hydroxylated (-111) surface of monoclinic ZrO2 with 4.5 bridging OH groups per nm², surface Zr atom (bonded to 6 O, and to N of the adsorbate; 1.4 Å below the adsorbate-free surface's top heavy atom) beside intact adsorbed Zr(NMe2)4, adsorption density 0.75 nm⁻² | HSE06 ΔSCF on r2SCAN+rVV10 geometries (remark: its lab check passed, but had no case like this; a bond of the surface opens; less sure for a transition metal in a compound) | binding energy offset of the zirconium 3d5/2 photoemission peak from the substrate's own peak: -0.08 eV